Computed values

formula, symmetry, case, functional, quadrupole coupling eQVzz/h of ¹¹B [MHz], net spin on the atom (in its Voronoi cell) [electrons], net s spin on the atom (in its PAW sphere) [electrons], net p spin on the atom (in its PAW sphere) [electrons]
BN, F-43m, "Be on B's site next to C on N's site, charge -1, spin 1/2, about C3v symmetry, nucleus: B with 4 N at 1.55 to 1.57 Å, 3.83 Å from the atom with the most spin, mean of 3 alike", HSE06, -0.18, 0.005, 0.001, 0.003